Compound	System	Functional	Remark	Result
Mn in place of one Cu atom in the top plane of the Cu(100) surface	-	BEEF-vdW on rescaled rev-vdW-DF2 geometries	the same calculation in rev-vdW-DF2 missed its lab check on pure metals	substitution energy (Mn taken from a free Mn atom, Cu returned to solid Cu) -2.89 eV; segregation energy (from the like site 5.4 Å deep, negative if this site is favored) 0.11 eV
substitutional gold on an titanium site in a-Ti35Al15N50	mean over sites	DFT (r2SCAN)	not checked against measurements; a learned potential made the glass	substitution energy (against bulk Au and bulk Ti) 3.91 eV
substitutional antimony on an tantalum site in a-Ir45Ta55	mean over sites	RPBE on r2SCAN geometries	not checked against measurements; a learned potential made the glass; only 2 sites gave a value	substitution energy (against bulk Sb and bulk Ta) 1.13 eV
substitutional Zr on one Si site 3.1 Å below the Si-terminated PtSi(011) surface	axes b < a < c	rev-vdW-DF2	this method missed its lab check on pure metals	substitution energy (Zr taken from solid Zr, Si returned to solid Si) -0.15 eV; segregation energy (from the like site 5.1 Å deep, negative if this site is favored) -0.45 eV
H-doped Ti(0001) (one substitutional dopant, site 4.5 Å below the surface)	H sits at the side of the vacancy, whose formation is included	RPBE on rescaled rev-vdW-DF2 geometries	the same calculation in rev-vdW-DF2 missed its lab check on pure metals; magnetic, but relaxed without spin	substitution energy (H taken from gaseous ½ H2, Ti returned to solid Ti) 1.47 eV
Mo in place of one Si atom 3.3 Å below the Ni/Si-terminated NiSi(010) surface	axes b < a < c	BEEF-vdW on rescaled rev-vdW-DF2 geometries	the same calculation in rev-vdW-DF2 missed its lab check on pure metals	substitution energy (Mo taken from solid Mo, Si returned to solid Si) 1.82 eV; segregation energy (from the like site 5.0 Å deep, negative if this site is favored) -0.97 eV
CoAl(110) slab with one Sc atom substituted at the Co site 0.2 Å below its Al/Co-terminated surface	Sc relaxes off the site	r2SCAN+rVV10 on rescaled rev-vdW-DF2 geometries	the same calculation in rev-vdW-DF2 missed its lab check on pure metals; the slab may have a lower magnetic state	substitution energy (Sc taken from solid Sc, Co returned to ferromagnetic solid Co) -0.39 eV; segregation energy (from the like site 4.1 Å deep, negative if this site is favored) -2.82 eV
CoSi(100) slab with one Pd atom substituted at the Si site 4.4 Å below its Co/Si-terminated surface	-	r2SCAN+rVV10 on rescaled rev-vdW-DF2 geometries	the same calculation in rev-vdW-DF2 missed its lab check on pure metals; the slab may have a lower magnetic state; the clean slab may be magnetic	substitution energy (Pd taken from solid Pd, Si returned to solid Si) 2.44 eV
Pd-doped Nb(110) (one substitutional dopant, site 4.6 Å below the surface)	-	BEEF-vdW on rescaled rev-vdW-DF2 geometries	the same calculation in rev-vdW-DF2 missed its lab check on pure metals	substitution energy (Pd taken from solid Pd, Nb returned to solid Nb) -0.74 eV
Zr-doped Pd(100) (one substitutional dopant, site 3.9 Å below the surface)	-	BEEF-vdW on rescaled rev-vdW-DF2 geometries	the same calculation in rev-vdW-DF2 missed its lab check on pure metals	substitution energy (Zr taken from solid Zr, Pd returned to solid Pd) -3.88 eV
substitutional Ga at a top-layer Al site of the Al-terminated NiAl(100) surface	-	BEEF-vdW on rescaled rev-vdW-DF2 geometries	the same calculation in rev-vdW-DF2 missed its lab check on pure metals; the clean slab may be magnetic	substitution energy (Ga taken from gaseous GaH3 minus 3/2 H2, Al returned to solid Al) -1.28 eV
substitutional Pd on the Si site 0.6 Å below the Ni-terminated δ-Ni2Si(100) surface	axes b < a < c	RPBE on rescaled rev-vdW-DF2 geometries	the same calculation in rev-vdW-DF2 missed its lab check on pure metals; the clean slab may be magnetic	substitution energy (Pd taken from solid Pd, Si returned to solid Si) 2.03 eV
substitutional platinum on an palladium site in a-Pd80Si20	mean over sites	RPBE on r2SCAN geometries	not checked against measurements; a learned potential made the glass	substitution energy (against bulk Pt and bulk Pd) 0.02 eV
W in place of one Ru atom in the top plane of the Ru(10-11) surface	-	r2SCAN+rVV10 on rescaled rev-vdW-DF2 geometries	the same calculation in rev-vdW-DF2 missed its lab check on pure metals	substitution energy (W taken from solid W, Ru returned to solid Ru) 0.06 eV; segregation energy (from the like site 4.4 Å deep, negative if this site is favored) 0.28 eV
Ag-substituted hexagonal MoSi2(10-11) (one Mo site, 2.4 Å below the Si-terminated surface)	-	BEEF-vdW on rescaled rev-vdW-DF2 geometries	the same calculation in rev-vdW-DF2 missed its lab check on pure metals; metastable, as a structure with a displaced host atom lies lower	substitution energy (Ag taken from solid Ag, Mo returned to solid Mo) 3.06 eV; segregation energy (from the like site 4.6 Å deep, negative if this site is favored) -0.60 eV
Nb_Si defect at a site 4.2 Å beneath the Ru/Si-terminated (110) surface of CsCl-structured RuSi	-	rev-vdW-DF2	this method missed its lab check on pure metals	substitution energy (Nb taken from solid Nb, Si returned to solid Si) 0.54 eV
single Zr-for-Ni substitution in the top atomic plane of a ferromagnetic Ni(100) slab	-	rev-vdW-DF2	this method missed its lab check on pure metals	substitution energy (Zr taken from solid Zr, Ni returned to ferromagnetic solid Ni) -1.94 eV; segregation energy (from the like site 5.2 Å deep, negative if this site is favored) -0.98 eV
B on Ti's site in amorphous Ti38B25N37	mean over sites	PBEsol on r2SCAN geometries	not checked against measurements; a learned potential made the glass	substitution energy (against bulk B and bulk Ti) 3.23 eV
silicon (Si) on one Ti site 5.1 Å below the Si/Ti-terminated TiSi(210) surface	axes b < c < a	BEEF-vdW on rescaled rev-vdW-DF2 geometries	the same calculation in rev-vdW-DF2 missed its lab check on pure metals	substitution energy (Si taken from solid Si, Ti returned to solid Ti) 3.93 eV
substitutional Zn at the Zr site 1.1 Å below the Si-terminated ZrSi2(021) surface	axes c < a < b, Zn relaxes off the site	r2SCAN+rVV10 on rescaled rev-vdW-DF2 geometries	the same calculation in rev-vdW-DF2 missed its lab check on pure metals	substitution energy (Zn taken from solid Zn, Zr returned to solid Zr) 3.18 eV; segregation energy (from the like site 4.6 Å deep, negative if this site is favored) -1.08 eV
substitutional sodium on an titanium site in a-TiB2	mean over sites	RPBE on r2SCAN geometries	not checked against measurements; a learned potential made the glass	substitution energy (against bulk Na and bulk Ti) 3.65 eV
P on Mo's site in amorphous MoN	mean over sites	RPBE on r2SCAN geometries	not checked against measurements; a learned potential made the glass	substitution energy (against bulk P and bulk Mo) 1.54 eV
Ir in place of one Ta atom 4.2 Å below the Si-terminated TaSi2(10-12) surface	-	r2SCAN+rVV10 on rescaled rev-vdW-DF2 geometries	the same calculation in rev-vdW-DF2 missed its lab check on pure metals	substitution energy (Ir taken from solid Ir, Ta returned to solid Ta) 1.17 eV
B on Ta's site in amorphous Ta39Al14N47	mean over sites	RPBE on r2SCAN geometries	not checked against measurements; a learned potential made the glass	substitution energy (against bulk B and bulk Ta) 1.53 eV
single Br_Si substitution 0.3 Å below the Si-terminated (021) surface of C49-TiSi2	axes a < c < b, Br relaxes off the site	r2SCAN+rVV10 on rescaled rev-vdW-DF2 geometries	the same calculation in rev-vdW-DF2 missed its lab check on pure metals; the real surface would probably be partly covered by its own adatoms	substitution energy (Br taken from gaseous HBr minus ½ H2, Si returned to solid Si) -1.05 eV; segregation energy (from the like site 5.1 Å deep, negative if this site is favored) -3.99 eV
In on W's site in amorphous W4N	mean over sites	DFT (r2SCAN)	not checked against measurements; a learned potential made the glass	substitution energy (against bulk In and bulk W) 1.30 eV
Zn_Ta defect at a depth of 0.9 Å in N-terminated ε-TaN(10-11)	-	r2SCAN+rVV10 on rescaled rev-vdW-DF2 geometries	the same calculation in rev-vdW-DF2 missed its lab check on pure metals	substitution energy (Zn taken from solid Zn, Ta returned to solid Ta) 2.28 eV; segregation energy (from the like site 3.3 Å deep, negative if this site is favored) -1.30 eV
Nb in place of one Al atom 2.1 Å below the Al/Ru-terminated RuAl(110) surface	-	r2SCAN+rVV10 on rescaled rev-vdW-DF2 geometries	the same calculation in rev-vdW-DF2 missed its lab check on pure metals; the slab may have a lower magnetic state	substitution energy (Nb taken from solid Nb, Al returned to solid Al) -0.29 eV; segregation energy (from the like site 4.2 Å deep, negative if this site is favored) -0.06 eV